Simulation summary

ruthenium aluminide (RuAl) (Pm-3m, #221), Pd substituting for Al at the (110) antiphase boundary, 1/2[1-11] translation, with the structure then moved off ideal parallel to the fault plane by PBEsol on r²SCAN geometries (remark: not checked against measurements) => ΔE_seg (site adjacent to the fault plane, nearest position, negative = segregation favored) -0.478 eV
cadmium telluride (CdTe) (F-43m, #216), Se_Te at the (111) intrinsic stacking fault, in the q = 0 charge state by r²SCAN (remark: not checked against measurements) => ΔE_seg (site adjacent to the fault plane, nearest position, negative = segregation favored) 0.000 eV, segregation energy at the lowest-energy site near the fault (negative = bound) -0.001 eV, Δγ per 1% of sites (dilute random solution estimate) -0.1 mJ/m²
silicon carbide (SiC) (P6₃mc, #186), one Sc atom replacing Si at a (6,2) stacking fault (double Shockley type) on the (0001) plane, 4H, Zhdanov sequence towards the Si face, q = -1 by r²SCAN (VASP) (remark: not checked against measurements; uncertain by about 0.01 eV from the potential step across the fault) => energy change on moving the guest from a bulk cubic site on its lower-energy side of the polar fault to the site nearest the fault plane (negative if bound) 0.421 eV, energy change on moving the guest from a bulk cubic site on its lower-energy side of the polar fault to the lowest-energy site near the fault (negative if bound) 0.268 eV
GaAs (F-43m), C on Ga's site at the intrinsic stacking fault on (111), charge +1 by HSE06 on r²SCAN geometries (VASP) (remark: not checked against measurements; uncertain by about 0.005 eV from the potential step across the fault) => dopant segregation energy at the site closest to the fault plane, taken from the side of the polar fault with the lower dopant energy, negative values meaning segregation is favored 0.002 eV, dopant segregation energy at the most favorable site near the fault, taken from the side of the polar fault with the lower dopant energy, negative values meaning segregation is favored -0.030 eV
Mo (Im-3m), Hf on Mo's site at the top of the slip by 1/2[11-1] on (112) by PBEsol on r²SCAN geometries (remark: not checked against measurements) => ΔE_seg (site adjacent to the fault plane, nearest position, negative = segregation favored) -0.146 eV
scandium trialuminide (Al₃Sc) (Pm-3m, #221), Fe substituting for Al at the (111) antiphase boundary, one half-crystal displaced by 1/2[1-10] relative to the other by r²SCAN (remark: not checked against measurements) => ΔE_seg (site adjacent to the fault plane, nearest position, negative = segregation favored) 0.255 eV, segregation energy at the lowest-energy site near the fault (negative = bound) -0.203 eV, Δγ per 1% of sites (dilute random solution estimate) 7.9 mJ/m²
zinc(II) oxide (ZnO) (P6₃mc, #186), (0001) intrinsic stacking fault of type I1 with an Na interstitial, in the q = +1 charge state by PBEsol on r²SCAN geometries (remark: not checked against measurements) => minimum segregation energy over sites in the planar fault, for the side of the polar fault on which the defect has the lower energy, negative if bound to the fault 0.633 eV, dopant segregation energy at the most favorable site near the fault, taken from the side of the polar fault with the lower dopant energy, negative values meaning segregation is favored 0.007 eV
indium(III) phosphide (InP) (F-43m, #216), substitutional Sn solute on the P site at a coherent (111) twin boundary, rotational twin, charge state -1 by PBEsol on rescaled r²SCAN geometries (VASP) (remark: not checked against measurements; uncertain by about 0.005 eV from the potential step across the fault) => dopant segregation energy at the site closest to the fault plane, taken from the side of the polar fault with the lower dopant energy, negative values meaning segregation is favored 0.011 eV, dopant segregation energy at the most favorable site near the fault, taken from the side of the polar fault with the lower dopant energy, negative values meaning segregation is favored 0.006 eV
titanium (Ti) (P6₃/mmc, #194), Pd substituting for Ti at the unstable stacking fault for 1/3[-12-10] slip on (10-10) by r²SCAN (remark: not checked against measurements; this method probably overstates the magnetism) => ΔE_seg (site adjacent to the fault plane, nearest position, negative = segregation favored) -0.153 eV, segregation energy at the lowest-energy site near the fault (negative = bound) -0.344 eV
gallium(III) phosphide (GaP) (F-43m, #216), substitutional S solute on the P site at a coherent (111) twin boundary, rotational twin, charge state +1 by HSE06 on r²SCAN geometries (VASP) (remark: not checked against measurements; uncertain by about 0.005 eV from the potential step across the fault) => dopant segregation energy at the site closest to the fault plane, taken from the side of the polar fault with the lower dopant energy, negative values meaning segregation is favored -0.017 eV
InN (P63mc), Ge on N's site at the inversion domain boundary of the type IDB* on (10-10), charge -1 by HSE06 on r²SCAN geometries (remark: not checked against measurements) => ΔE_seg (site adjacent to the fault plane, nearest position, negative = segregation favored) 0.184 eV, segregation energy at the lowest-energy site near the fault (negative = bound) -0.007 eV
GaSb (F-43m), interstitial H at the antiphase boundary on (110), charge +1 by HSE06 on r²SCAN geometries (remark: not checked against measurements) => segregation energy for the most stable site in the planar fault, with negative values meaning binding -0.689 eV
one W atom filling a single Co vacancy 1.9 Å beneath the Co/Si-terminated (110) facet of CoSi₂ by rev-vdW-DF2 (remark: this method missed its lab check on pure metals; reference state: metastable, as the impurity lies lower away from the site) => energy change on moving the impurity to this site from an equivalent site 3.8 Å below the surface -0.13 eV
tungsten disilicide (WSi₂) (I4/mmm, #139), Co_W at the (110) stacking fault, one half-crystal displaced by 1/4[1-11] relative to the other by PBEsol on r²SCAN geometries (remark: not checked against measurements; the guest's magnetic state differs between sites; this method finds another magnetic state) => ΔE_seg (site adjacent to the fault plane, nearest position, negative = segregation favored) 0.075 eV, segregation energy at the lowest-energy site near the fault (negative = bound) -0.331 eV
ruthenium metal (Ru) (P6₃/mmc, #194), Cr substituting for Ru at the unstable stacking fault for 1/3[-12-10] slip on (10-10) by RPBE on r²SCAN geometries (remark: not checked against measurements; the reference site may not be converged; this method finds another magnetic state) => ΔE_seg (site adjacent to the fault plane, nearest position, negative = segregation favored) 0.041 eV, segregation energy at the lowest-energy site near the fault (negative = bound) -0.157 eV
silicon (Si) (Fd-3m, #227), As_Si at the (111) intrinsic stacking fault, net charge 0, dopant plus its carrier, as at high doping levels by HSE06 on r²SCAN geometries (VASP) (remark: not checked against measurements; the cell has little or no gap; may be wrong, to judge by measurements) => ΔE_seg (site adjacent to the fault plane, nearest position, negative = segregation favored) -0.044 eV
gallium(III) nitride (GaN) (P6₃mc, #186), Te_N at the (11-20) prismatic stacking fault, 1/2[1-101] translation, in the +1 charge state by r²SCAN (remark: not checked against measurements) => ΔE_seg (site adjacent to the fault plane, nearest position, negative = segregation favored) -0.904 eV
tungsten (W) (Im-3m, #229), O in an interstitial site at the coherent twin boundary with (112) twin plane by RPBE on r²SCAN geometries (remark: not checked against measurements; may not be converged with the cell's size) => segregation energy for the most stable site in the planar fault, with negative values meaning binding -1.551 eV
one S atom filling a single Ir vacancy 0.8 Å beneath the Si-terminated (011) facet of IrSi, axis convention b < a < c, S relaxes away from the substitutional site by r²SCAN+rVV10 on rescaled rev-vdW-DF2 geometries (remark: the same calculation in rev-vdW-DF2 missed its lab check on pure metals; reference state: a whole plane shifted sideways, so it may depend on the slab's size) => energy change on moving the impurity to this site from an equivalent site 3.5 Å below the surface -1.80 eV
In substituting for one Si atom in the top layer of the Co/Si-terminated CoSi(100) surface by RPBE on rescaled rev-vdW-DF2 geometries (remark: the same calculation in rev-vdW-DF2 missed its lab check on pure metals) => energy change on moving the impurity to this site from an equivalent site 4.4 Å below the surface -1.96 eV
C (Fd-3m), S on C's site at the intrinsic stacking fault on (111), charge 0 by r²SCAN (VASP) (remark: not checked against measurements; a lower structure may be missing) => ΔE_seg (site adjacent to the fault plane, nearest position, negative = segregation favored) -0.578 eV, Δγ per 1% of sites (dilute random solution estimate) -26.9 mJ/m²
C_Si defect 3.1 Å beneath the Ni-terminated (100) surface of δ-Ni₂Si, axes chosen so that b < a < c by RPBE on rescaled rev-vdW-DF2 geometries (remark: the same calculation in rev-vdW-DF2 missed its lab check on pure metals) => energy change on moving the impurity to this site from an equivalent site 3.5 Å below the surface 0.15 eV
IrAl (Pm-3m), Nb on Al's site at the antiphase boundary on (110), with a shift of 1/2[1-11], after sliding sideways from the ideal structure by RPBE on r²SCAN geometries (remark: not checked against measurements; the reference site may not be converged) => ΔE_seg (site adjacent to the fault plane, nearest position, negative = segregation favored) -1.040 eV
aluminum nitride (AlN) (F-43m, #216), In_Al at the (111) intrinsic stacking fault, in the q = 0 charge state by PBEsol on rescaled r²SCAN geometries (VASP) (remark: not checked against measurements) => ΔE_seg (site adjacent to the fault plane, nearest position, negative = segregation favored) 0.150 eV, segregation energy at the lowest-energy site near the fault (negative = bound) -0.002 eV